Relaxed structures from a DFT study of these cases:
- the reaction Al(tfac)2* + F* + Htfac(g) → Al(tfac)3* + HF(g) (tfac = trifluoroacetylacetonate) at a top Al atom (originally bonded to 6 F) on α-AlF3(01-12) at its sixfold site
- the reaction Al(tfac)3* → Al vacancy + Al(tfac)3(g) (tfac = trifluoroacetylacetonate) at a top Al atom (originally bonded to 6 F) on α-AlF3(01-12) at its sixfold site
- the reaction Al* + 3 F* → Al vacancy + AlF3(g) at a top Al atom (originally bonded to 6 F) on α-AlF3(01-12) at its sixfold site
- the reaction Al* + 3 F* + 3 Htfac(g) → Al vacancy + Al(tfac)3(g) + 3 HF(g) (tfac = trifluoroacetylacetonate) at a top Al atom (originally bonded to 6 F) on α-AlF3(01-12) at its sixfold site
- the vacancy left by removing a top Al atom (originally bonded to 6 F) and 3 F on α-AlF3(01-12) at its sixfold site
- the etch reaction AlF3(s) + 3 Htfac(g) → Al(tfac)3(g) + 3 HF(g) (tfac = trifluoroacetylacetonate) of bulk AlF3 (R-3c)
- a top Al atom (originally bonded to 6 F) carrying 2 tfac (the surface has 2 F fewer; tfac = trifluoroacetylacetonate) on α-AlF3(01-12) at its sixfold site
- a top Al atom (originally bonded to 6 F) carrying 3 tfac (the surface has 3 F fewer; tfac = trifluoroacetylacetonate) on α-AlF3(01-12) at its sixfold site

They can include metastable forms and reference structures, such as a clean host or a free molecule. Learned potentials proposed many of the starting structures, and made any amorphous part.

A slab (Al48C15F150H12O6), relaxed in r2SCAN+rVV10 with the first 56 atoms held:
231
Lattice="13.872 0 0 0.5614 13.8607 0 0 0 30" pbc="T T F"
F 6.68 0.451 6
F 13.616 0.451 6.001
F 3.353 3.916 6
F 10.285 3.914 6.001
F 6.958 7.379 6.001
F 13.898 7.383 6
F 3.633 10.847 6
F 10.57 10.849 6
F 1.965 0.369 7.363
F 8.901 0.369 7.363
F 3.991 1.794 7.396
F 10.927 1.794 7.397
F 5.574 3.834 7.363
F 12.509 3.834 7.362
F 0.663 5.26 7.395
F 7.6 5.259 7.396
F 2.246 7.3 7.363
F 9.181 7.299 7.362
F 4.272 8.725 7.396
F 11.207 8.725 7.395
F 5.854 10.765 7.363
F 12.791 10.765 7.363
F 0.944 12.19 7.396
F 7.88 12.19 7.396
Al 0.153 0.141 7.579
Al 7.089 0.141 7.579
Al 3.762 3.606 7.579
Al 10.697 3.606 7.58
Al 0.434 7.072 7.579
Al 7.37 7.071 7.579
Al 4.042 10.536 7.579
Al 10.978 10.537 7.579
Al 3.605 0.18 7.966
Al 10.541 0.18 7.967
Al 0.277 3.646 7.966
Al 7.214 3.645 7.967
Al 3.886 7.111 7.966
Al 10.822 7.111 7.965
Al 0.559 10.576 7.966
Al 7.494 10.576 7.966
F 6.93 1.913 8.076
F 13.866 1.913 8.076
F 2.002 3.298 8.083
F 8.938 3.297 8.086
F 3.603 5.378 8.076
F 10.539 5.378 8.075
F 5.611 6.763 8.085
F 12.546 6.763 8.082
F 7.211 8.843 8.075
F 14.147 8.843 8.077
F 2.283 10.227 8.084
F 9.219 10.228 8.083
F 3.883 12.308 8.076
F 10.819 12.308 8.077
F 5.891 13.693 8.084
F 12.827 13.693 8.084
F 4.139 3.346 9.417
F 0.816 6.783 9.41
F 7.752 6.814 9.423
F 11.35 10.236 9.419
F 4.434 10.255 9.411
F 8.017 13.745 9.423
F 11.058 3.378 9.457
F 1.093 13.747 9.465
F 3.289 0.621 9.608
F 10.267 0.6 9.622
F 13.845 4.048 9.621
F 6.915 4.095 9.612
F 3.556 7.548 9.61
F 10.501 7.503 9.625
F 7.178 11.005 9.613
F 14.099 11.005 9.604
F 0.94 8.927 10.834
F 2.414 10.974 10.831
F 4.566 12.412 10.847
F 11.508 12.375 10.786
F 5.46 0.614 10.861
F 12.435 0.603 10.901
F 7.595 2.043 10.877
F 2.126 4.069 10.868
F 4.26 5.499 10.872
F 5.725 7.547 10.867
F 12.663 7.508 10.864
F 7.875 8.963 10.871
F 9.35 10.997 10.897
F 0.694 1.997 10.97
F 9.071 4.082 10.976
F 11.189 5.474 11.013
Al 3.869 3.749 11.126
Al 0.544 7.192 11.108
Al 7.482 7.229 11.128
Al 4.166 10.683 11.109
Al 11.11 10.69 11.134
Al 0.272 0.258 11.24
Al 7.222 0.293 11.155
Al 10.821 3.703 11.21
Al 3.752 0.289 11.325
Al 7.338 3.763 11.341
Al 4.015 7.225 11.333
Al 0.699 10.66 11.305
Al 7.633 10.7 11.344
Al 10.709 0.236 11.397
Al 0.42 3.724 11.356
Al 10.948 7.224 11.362
F 10.436 2.018 11.623
F 3.493 2.055 11.615
F 12.555 3.409 11.616
F 5.576 3.453 11.594
F 7.085 5.541 11.602
F 14.047 5.501 11.612
F 2.262 6.901 11.618
F 9.192 6.922 11.644
F 3.772 8.986 11.616
F 10.713 8.99 11.616
F 12.829 10.325 11.613
F 5.872 10.36 11.616
F 7.362 12.447 11.613
F 14.345 12.393 11.642
F 2.579 13.791 11.618
F 9.48 13.8 11.574
F 14.092 7.673 12.844
F 3.822 11.166 12.847
F 6.897 0.765 12.875
F 3.551 4.255 12.864
F 7.155 7.72 12.864
F 10.83 11.167 12.9
F 0.038 0.631 13.035
F 10.602 4.059 13.008
F 1.16 10.3 13.009
F 11.694 13.705 12.978
F 4.736 13.857 13.029
F 0.833 3.479 13.081
F 7.623 3.528 13.065
F 4.403 6.958 13.068
F 11.352 7.047 13.103
F 8.024 10.409 13.063
F 2.199 0.649 14.34
F 4.28 2.203 14.337
F 13.017 11.041 14.321
F 12.635 3.953 14.375
F 0.895 5.587 14.386
F 7.86 5.684 14.404
F 2.376 7.564 14.433
F 4.525 9.104 14.398
F 6.009 11.057 14.382
F 1.233 12.428 14.35
F 8.138 12.57 14.386
F 8.999 0.789 14.512
Al 3.949 3.92 14.504
F 5.677 4.226 14.494
Al 0.636 7.308 14.465
Al 7.581 7.413 14.502
F 9.33 7.663 14.46
F 11.513 9.167 14.521
Al 4.283 10.854 14.469
Al 7.359 0.489 14.551
Al 11.249 10.921 14.551
Al 10.915 3.982 14.742
Al 0.494 0.328 14.767
Al 3.926 0.446 14.826
Al 0.866 10.742 14.76
F 9.206 3.581 14.924
Al 0.528 3.813 14.893
Al 7.44 3.905 14.874
Al 4.162 7.347 14.879
Al 11.094 7.438 14.916
Al 7.786 10.868 14.876
F 5.675 0.109 15.02
F 7.021 2.168 15.13
F 2.35 3.571 15.128
F 3.794 5.572 15.135
F 10.76 5.666 15.111
F 5.953 7.073 15.1
F 12.901 7.051 15.12
F 0.522 8.976 15.063
F 7.456 9.047 15.124
F 2.653 10.498 15.109
F 9.59 10.612 15.068
F 4.146 12.477 15.126
F 0.266 2.055 15.156
F 13.191 13.858 15.242
F 11.408 12.197 15.734
O 11.148 3.207 16.345
F 3.686 0.904 16.43
F 0.239 4.315 16.467
F 7.319 4.359 16.493
F 3.886 7.781 16.478
F 10.853 7.776 16.543
O 0.463 11.031 16.544
F 7.458 11.198 16.483
O 1.559 13.678 16.481
Al 12.229 13.626 16.682
F 7.427 0.072 16.844
O 10.086 0.485 16.854
H 2.316 9.178 16.937
C 10.436 3.469 17.376
H 3.256 12.082 17.394
C 9.341 1.246 17.545
H 9.643 5.409 17.548
O 12.538 1.097 17.585
C 0.679 10.423 17.642
H 11.408 5.343 17.695
H 0.972 8.338 17.712
C 1.588 9.245 17.735
C 1.931 13.73 17.681
C 9.514 2.552 17.916
C 8.068 0.516 17.976
C 10.483 4.836 17.957
O 12.457 12.497 18.023
C 3.03 12.834 18.145
H 3.927 13.44 18.294
C 13.401 1.285 18.505
C 0.771 0.724 18.64
F 7.203 1.271 18.64
H 8.8 2.959 18.617
H 2.103 9.236 18.694
F 8.906 13.298 18.699
C 13.914 10.814 18.838
C 12.941 11.778 18.943
H 10.351 4.802 19.038
F 12.855 3.497 19.101
H 2.769 12.371 19.097
H 1.3 0.878 19.568
C 12.92 2.252 19.594
H 14.171 10.272 19.735
F 11.687 1.922 20.015
C 12.351 12.07 20.332
F 11.044 12.308 20.256
F 13.722 2.278 20.665
F 12.947 13.17 20.835
F 12.552 11.07 21.197

A slab (Al48C15F150H12O6), relaxed in r2SCAN+rVV10 with the first 56 atoms held:
231
Lattice="13.872 0 0 0.5614 13.8607 0 0 0 30" pbc="T T F"
F 6.68 0.451 6
F 13.616 0.451 6.001
F 3.353 3.916 6
F 10.285 3.914 6.001
F 6.958 7.379 6.001
F 13.898 7.383 6
F 3.633 10.847 6
F 10.57 10.849 6
F 1.965 0.369 7.363
F 8.901 0.369 7.363
F 3.991 1.794 7.396
F 10.927 1.794 7.397
F 5.574 3.834 7.363
F 12.509 3.834 7.362
F 0.663 5.26 7.395
F 7.6 5.259 7.396
F 2.246 7.3 7.363
F 9.181 7.299 7.362
F 4.272 8.725 7.396
F 11.207 8.725 7.395
F 5.854 10.765 7.363
F 12.791 10.765 7.363
F 0.944 12.19 7.396
F 7.88 12.19 7.396
Al 0.153 0.141 7.579
Al 7.089 0.141 7.579
Al 3.762 3.606 7.579
Al 10.697 3.606 7.58
Al 0.434 7.072 7.579
Al 7.37 7.071 7.579
Al 4.042 10.536 7.579
Al 10.978 10.537 7.579
Al 3.605 0.18 7.966
Al 10.541 0.18 7.967
Al 0.277 3.646 7.966
Al 7.214 3.645 7.967
Al 3.886 7.111 7.966
Al 10.822 7.111 7.965
Al 0.559 10.576 7.966
Al 7.494 10.576 7.966
F 6.93 1.913 8.076
F 13.866 1.913 8.076
F 2.002 3.298 8.083
F 8.938 3.297 8.086
F 3.603 5.378 8.076
F 10.539 5.378 8.075
F 5.611 6.763 8.085
F 12.546 6.763 8.082
F 7.211 8.843 8.075
F 14.147 8.843 8.077
F 2.283 10.227 8.084
F 9.219 10.228 8.083
F 3.883 12.308 8.076
F 10.819 12.308 8.077
F 5.891 13.693 8.084
F 12.827 13.693 8.084
F 4.139 3.343 9.417
F 0.818 6.783 9.406
F 7.747 6.811 9.422
F 11.341 10.244 9.434
F 4.433 10.26 9.411
F 1.109 13.741 9.448
F 8.01 13.75 9.432
F 11.058 3.379 9.456
F 3.303 0.62 9.613
F 10.262 0.596 9.62
F 6.913 4.089 9.612
F 13.838 4.053 9.617
F 3.554 7.547 9.61
F 10.498 7.5 9.625
F 7.184 11.007 9.613
F 14.103 11.007 9.604
F 0.946 8.929 10.84
F 2.416 10.983 10.823
F 11.513 12.374 10.801
F 5.466 0.619 10.904
F 12.44 0.606 10.869
F 7.593 2.039 10.892
F 2.123 4.069 10.861
F 4.256 5.498 10.873
F 5.719 7.545 10.87
F 12.659 7.505 10.855
F 7.868 8.959 10.867
F 9.35 10.995 10.924
F 4.567 12.417 10.866
F 0.697 2.001 10.95
F 9.07 4.083 10.977
F 11.187 5.469 11.014
Al 3.867 3.75 11.123
Al 0.539 7.195 11.101
Al 7.477 7.228 11.129
Al 4.162 10.683 11.112
Al 0.275 0.259 11.2
Al 7.232 0.287 11.173
Al 10.819 3.703 11.211
Al 11.112 10.691 11.168
Al 3.755 0.291 11.335
Al 0.416 3.729 11.345
Al 7.336 3.762 11.339
Al 4.009 7.225 11.336
Al 0.702 10.664 11.307
Al 7.629 10.696 11.345
Al 10.716 0.237 11.389
Al 10.944 7.221 11.363
F 10.433 2.019 11.609
F 3.488 2.056 11.62
F 12.555 3.406 11.617
F 5.572 3.452 11.596
F 7.078 5.538 11.599
F 14.043 5.502 11.606
F 2.256 6.898 11.615
F 9.186 6.919 11.642
F 3.764 8.985 11.617
F 10.715 8.983 11.626
F 12.84 10.318 11.61
F 5.863 10.357 11.606
F 7.359 12.444 11.617
F 14.35 12.403 11.634
F 2.579 13.799 11.617
F 9.49 13.795 11.577
F 14.078 7.662 12.834
F 6.949 0.747 12.911
F 3.538 4.247 12.863
F 7.145 7.707 12.868
F 3.814 11.164 12.855
F 10.855 11.156 12.938
F 0.047 0.64 12.99
F 10.607 4.043 13.021
F 1.197 10.339 13.008
F 11.712 13.746 12.969
F 4.152 0.012 13.059
F 0.821 3.494 13.074
F 7.627 3.534 13.061
F 4.387 6.95 13.071
F 11.341 7.019 13.1
F 7.982 10.388 13.057
F 13.04 11.053 14.241
F 2.174 0.619 14.443
F 4.267 2.195 14.374
F 12.63 3.994 14.416
F 0.896 5.588 14.412
F 7.845 5.68 14.424
F 2.356 7.563 14.42
F 4.505 9.091 14.393
F 5.987 11.046 14.384
F 8.128 12.553 14.382
Al 3.943 3.922 14.501
F 5.665 4.227 14.459
Al 0.618 7.313 14.455
Al 7.561 7.41 14.509
F 9.311 7.667 14.471
F 11.541 9.12 14.487
Al 4.264 10.836 14.478
F 1.244 12.456 14.452
Al 7.38 0.466 14.6
Al 11.26 10.864 14.618
Al 0.446 0.351 14.692
F 9.021 0.74 14.699
Al 10.895 3.996 14.761
Al 0.838 10.745 14.765
Al 3.942 0.436 14.855
F 9.187 3.577 14.932
Al 0.528 3.838 14.884
Al 7.422 3.896 14.864
Al 4.139 7.346 14.885
Al 11.081 7.434 14.914
Al 7.776 10.849 14.874
F 0.486 8.984 15.014
F 9.544 10.535 15.006
F 5.686 0.102 15.074
F 0.256 2.077 15.104
F 7.005 2.163 15.099
F 2.343 3.565 15.117
F 3.78 5.567 15.144
F 10.72 5.677 15.108
F 12.897 7.023 15.122
F 5.927 7.062 15.108
F 7.412 9.034 15.136
F 2.635 10.491 15.133
F 4.142 12.468 15.134
F 12.59 0.121 15.19
F 11.514 11.725 16.023
O 11.131 3.273 16.378
F 3.664 0.88 16.461
F 0.286 4.245 16.501
F 7.254 4.33 16.487
F 3.825 7.793 16.476
F 10.874 7.77 16.546
F 7.428 11.205 16.473
O 0.457 11.01 16.563
O 0.515 0.009 16.664
F 7.56 0.176 16.907
Al 12.439 0.253 16.932
O 10.689 0.502 16.86
H 1.937 8.869 17.027
H 3.148 12.431 17.128
C 10.33 3.409 17.374
C 9.727 1.022 17.489
H 9.142 5.131 17.492
H 0.347 8.187 17.466
C 14.282 10.295 17.61
C 1.348 0.218 17.659
H 10.88 5.46 17.672
C 1.086 8.964 17.698
C 8.586 0.042 17.826
O 12.835 1.797 17.819
F 9.543 12.652 17.799
C 9.592 2.333 17.892
C 10.083 4.767 17.924
C 2.855 12.998 18.004
O 13.011 12.96 18.247
C 1.209 1.354 18.441
C 13.908 2.097 18.42
H 3.731 13.377 18.524
H 8.784 2.577 18.567
H 1.416 8.777 18.719
H 2.31 12.325 18.681
C 13.593 10.713 18.775
F 8.035 0.31 19.012
F 12.814 4.119 19.023
H 9.935 4.723 19.003
C 13.024 11.941 18.998
H 1.986 1.613 19.145
C 13.805 3.304 19.36
F 1.073 3.994 19.406
H 13.539 10.002 19.586
F 11.195 12.805 20.217
C 12.397 12.237 20.367
F 13.554 2.845 20.607
F 13.181 13.111 21.027
F 12.256 11.152 21.13

A slab (Al48C15F150H12O6), relaxed in r2SCAN+rVV10 with the first 56 atoms held:
231
Lattice="13.872 0 0 0.5614 13.8607 0 0 0 30" pbc="T T F"
F 6.68 0.451 6
F 13.616 0.451 6.001
F 3.353 3.916 6
F 10.285 3.914 6.001
F 6.958 7.379 6.001
F 13.898 7.383 6
F 3.633 10.847 6
F 10.57 10.849 6
F 1.965 0.369 7.363
F 8.901 0.369 7.363
F 3.991 1.794 7.396
F 10.927 1.794 7.397
F 5.574 3.834 7.363
F 12.509 3.834 7.362
F 0.663 5.26 7.395
F 7.6 5.259 7.396
F 2.246 7.3 7.363
F 9.181 7.299 7.362
F 4.272 8.725 7.396
F 11.207 8.725 7.395
F 5.854 10.765 7.363
F 12.791 10.765 7.363
F 0.944 12.19 7.396
F 7.88 12.19 7.396
Al 0.153 0.141 7.579
Al 7.089 0.141 7.579
Al 3.762 3.606 7.579
Al 10.697 3.606 7.58
Al 0.434 7.072 7.579
Al 7.37 7.071 7.579
Al 4.042 10.536 7.579
Al 10.978 10.537 7.579
Al 3.605 0.18 7.966
Al 10.541 0.18 7.967
Al 0.277 3.646 7.966
Al 7.214 3.645 7.967
Al 3.886 7.111 7.966
Al 10.822 7.111 7.965
Al 0.559 10.576 7.966
Al 7.494 10.576 7.966
F 6.93 1.913 8.076
F 13.866 1.913 8.076
F 2.002 3.298 8.083
F 8.938 3.297 8.086
F 3.603 5.378 8.076
F 10.539 5.378 8.075
F 5.611 6.763 8.085
F 12.546 6.763 8.082
F 7.211 8.843 8.075
F 14.147 8.843 8.077
F 2.283 10.227 8.084
F 9.219 10.228 8.083
F 3.883 12.308 8.076
F 10.819 12.308 8.077
F 5.891 13.693 8.084
F 12.827 13.693 8.084
F 4.144 3.346 9.418
F 11.082 3.338 9.412
F 0.818 6.802 9.418
F 7.739 6.815 9.438
F 11.344 10.228 9.427
F 4.425 10.267 9.42
F 7.976 13.749 9.455
F 1.096 13.755 9.451
F 3.344 0.621 9.621
F 10.261 0.613 9.609
F 6.879 4.085 9.601
F 13.831 4.071 9.61
F 3.579 7.542 9.619
F 10.504 7.524 9.619
F 7.186 11.001 9.616
F 14.105 10.994 9.613
F 2.129 4.084 10.85
F 11.515 12.358 10.794
F 12.422 0.621 10.861
F 0.682 2.022 10.931
F 7.587 2.016 10.894
F 9.062 4.062 10.864
F 4.272 5.499 10.89
F 11.202 5.464 10.883
F 5.737 7.54 10.918
F 12.668 7.517 10.877
F 0.945 8.946 10.871
F 7.881 8.945 10.895
F 2.407 10.988 10.87
F 9.354 10.975 10.907
F 4.568 12.418 10.873
F 5.482 0.61 11.04
Al 10.817 3.708 11.126
Al 3.87 3.752 11.125
Al 0.551 7.21 11.125
Al 4.162 10.687 11.126
Al 11.108 10.67 11.148
Al 0.261 0.281 11.22
Al 7.247 0.27 11.227
Al 7.49 7.211 11.166
Al 0.415 3.747 11.332
Al 7.34 3.745 11.299
Al 10.958 7.191 11.347
Al 0.687 10.683 11.338
Al 7.634 10.68 11.339
Al 10.716 0.237 11.354
Al 3.737 0.289 11.359
Al 4.019 7.226 11.356
F 9.513 13.754 11.518
F 10.43 2.036 11.609
F 3.483 2.062 11.62
F 5.583 3.444 11.604
F 12.54 3.426 11.607
F 7.097 5.51 11.604
F 14.04 5.516 11.603
F 2.267 6.902 11.623
F 9.209 6.88 11.627
F 3.772 8.988 11.623
F 10.72 8.954 11.642
F 12.815 10.325 11.627
F 5.878 10.351 11.614
F 14.314 12.424 11.618
F 2.557 13.81 11.6
F 7.378 12.421 11.653
F 3.555 4.243 12.865
F 10.52 4.181 12.875
F 7.21 7.671 12.921
F 14.105 7.682 12.863
F 10.811 11.114 12.948
F 3.837 11.158 12.863
F 11.639 13.73 12.947
F 7.19 0.696 13.013
F 13.872 0.698 12.982
F 0.848 3.521 13.044
F 7.707 3.474 13.006
F 11.355 6.856 13.08
F 4.387 6.975 13.096
F 1.058 10.378 13.062
F 8.058 10.38 13.058
F 4.619 13.853 13.08
F 12.668 4.252 14.273
F 7.801 5.608 14.31
F 11.539 8.99 14.298
F 6.008 11.062 14.324
F 1.098 12.518 14.34
F 4.224 2.179 14.408
F 0.986 5.652 14.379
F 9.369 7.536 14.418
F 12.889 11.168 14.435
F 8.24 12.514 14.405
F 2.097 0.64 14.504
Al 3.938 3.904 14.504
Al 10.943 4.003 14.529
F 5.696 4.125 14.461
Al 0.657 7.375 14.501
F 2.395 7.635 14.478
F 4.556 9.111 14.479
Al 4.26 10.848 14.498
Al 7.615 7.34 14.596
Al 11.257 10.662 14.561
Al 0.256 0.391 14.757
Al 7.476 0.401 14.782
F 9.313 0.728 14.759
Al 0.531 3.901 14.826
Al 7.473 3.865 14.754
Al 7.757 10.82 14.812
F 5.673 0.114 14.948
Al 3.87 0.415 14.876
Al 11.128 7.315 14.898
Al 4.16 7.355 14.926
Al 0.829 10.833 14.87
F 11.251 2.382 15.017
F 9.252 3.721 14.955
F 12.323 0.19 15.078
F 7.195 2.139 15.072
F 0.139 2.164 15.055
F 2.328 3.588 15.117
F 3.837 5.548 15.137
F 12.922 7.004 15.115
F 5.951 7.054 15.112
F 0.459 9.025 15.08
F 7.52 9.027 15.101
F 2.627 10.517 15.064
F 9.621 10.614 15.134
F 4.162 12.452 15.195
F 10.811 5.57 15.269
Al 10.8 0.869 15.922
F 0.22 4.345 16.413
F 7.373 11.128 16.429
F 3.755 0.817 16.517
O 7.25 4.29 16.478
F 3.902 7.721 16.538
F 10.865 7.848 16.466
F 11.723 10.508 16.513
F 0.577 11.104 16.502
O 10.943 13.026 16.461
O 1.196 13.809 16.498
O 7.649 0.078 16.598
F 8.148 6.871 16.644
O 9.503 2.021 16.958
O 11.944 1.311 17.3
C 10.421 12.3 17.384
C 7.993 4.639 17.463
C 8.112 13.178 17.583
C 0.852 0.322 17.673
F 11.73 4 17.655
C 11.342 11.142 17.749
H 6.022 13.538 17.739
C 7.789 6.116 17.797
C 12.869 1.937 17.923
F 6.526 6.419 18.035
C 9.213 12.367 18.012
H 3.351 13.464 18.035
C 9.205 2.497 18.068
C 0.25 1.485 18.232
C 8.8 3.88 18.252
F 12.468 11.539 18.295
C 6.832 13.138 18.348
H 2.053 12.314 18.359
C 12.445 3.278 18.537
F 10.806 10.187 18.472
C 2.356 13.358 18.475
H 6.614 12.122 18.672
F 8.55 6.59 18.764
H 9.008 11.626 18.77
H 0.809 2.019 18.988
F 13.447 4.015 18.989
H 10.048 0.896 19.216
H 9.159 4.338 19.165
H 6.93 13.759 19.246
C 9.262 1.644 19.294
H 8.301 1.125 19.357
H 2.374 13.643 19.524
F 11.619 3.059 19.601
H 9.373 2.233 20.2
